Calculated properties

monoclinic CaO6SnTi2 (space group P21/m), non-spin-polarized by r2SCAN → ΔEf -2.9 eV atom⁻¹
Mg2Te3O8 (space group C2/c) by r2SCAN → ΔEf -1.7 eV atom⁻¹
Ruddlesden-Popper Sr3Cr2O7 (space group I4/mmm) by r2SCAN+U → ΔEf -2.7 eV atom⁻¹
cubic F6InKRb2 by r2SCAN → ΔEf -3.0 eV atom⁻¹
cubic InTi2V (space group Fm-3m) by r2SCAN → ΔEf -0.1 eV atom⁻¹
SrYScTe4 (space group P2/m) by r2SCAN+rVV10 → ΔEf -1.7 eV atom⁻¹
tetragonal Ga2MgN4Sn (space group I-42m) by r2SCAN → ΔEf -0.5 eV atom⁻¹
tetragonal CsLiTe2Zn (space group I-4m2) by r2SCAN+rVV10 → ΔEf -1.0 eV atom⁻¹
cubic CuPt7 (space group Fm-3m) by r2SCAN → ΔEf -0.1 eV atom⁻¹
tetragonal Co3Mn5 (space group P4/mmm) by r2SCAN → ΔEf -0.2 eV atom⁻¹
tetragonal Hf3O10Ra4 (space group I4/mmm) by r2SCAN → ΔEf -3.5 eV atom⁻¹
cubic CaTe (space group F-43m) by r2SCAN+rVV10 → ΔEf -1.6 eV atom⁻¹ [measured: CaTe (B1, Fm-3m): formation enthalpy -263.6 kJ/mol (298.15 K)]
SbB3O6 (space group C2) by r2SCAN+rVV10 → ΔEf -2.3 eV atom⁻¹
Cd2ZnTe2Se (space group Cmc21) by r2SCAN → ΔEf -0.6 eV atom⁻¹
triclinic KMnO4P (space group P-1) by r2SCAN+U → ΔEf -2.5 eV atom⁻¹
tetragonal Te2Y (space group P4/nmm) by r2SCAN+rVV10 → ΔEf -1.4 eV atom⁻¹
orthorhombic IrMnO4 (space group Cmmm) by r2SCAN → ΔEf -1.4 eV atom⁻¹
As2Te2Se (space group R-3m) by r2SCAN → ΔEf 0.0 eV atom⁻¹
Ag3FeV2O8 (space group C2/c) by r2SCAN+U → ΔEf -1.6 eV atom⁻¹
monoclinic Mn3P4V (space group Pm) by r2SCAN → ΔEf -0.6 eV atom⁻¹
trigonal C3Ti2Zr (space group P-3m1) by r2SCAN → ΔEf -0.9 eV atom⁻¹
monoclinic C2Ca3F5LaN4 (space group Cm) by HSE06 → ΔEf -2.4 eV atom⁻¹
Hf5Si3 (space group P63/mcm) by r2SCAN → ΔEf -0.8 eV atom⁻¹ [measured: formation enthalpy -559 kJ/mol (298 K)]
hexagonal MoN2Zn (space group P63mc) by r2SCAN → ΔEf -0.4 eV atom⁻¹